Formula; Symmetry; Case; Functional; Remark; Result
Ga3AlP3Sb; Amm2; on the lattice of Ga3AlAs3Sb; DFT-HSE06; without LO-TO splitting; top zone-centre optical mode 351 cm⁻¹
ordered AlSb0.5As0.5; P4/mmm, tetragonal; +2.4% uniaxial deformation along [110], cell otherwise fixed; DFT-PBEsol; -; "electronic density of states near the Fermi level (within about 0.2 eV) 0.519 states/eV per atom; mean Fermi velocity ⟨v_F⟩ 6.226 10⁵ m/s; uniaxial stress (+ tensile, − compressive) 3.253 GPa"
AgGa3As2Se2; P-4m2, tetragonal; -; MS0; -; formation enthalpy -0.39 eV per atom
Mg2In3GaO8; R-3m; -1.2% biaxial strain in the (11-20) plane; DFT-PBEsol; -; volume 12.1 A^3/atom
Ag2In; Cm, monoclinic; -; DFT-r2SCAN; -; volume 19.1 A^3/atom
NbMo2Si6; C222, orthorhombic; (001) plane strained biaxially by +2%; DFT-r2SCAN; -; frequency of the lowest Γ-point optical mode (negative values denote imaginary frequencies) 178.9 cm⁻¹
Ti4Al3; I4/mmm, tetragonal; with the lattice vectors of V4Al3; DFT (LDA); -; electronic density of states near the Fermi level (within about 0.2 eV) 1.333 states/eV per atom
CdZn2S2Se; R3m; -; DFT-HSE06; -; formation enthalpy -0.81 eV per atom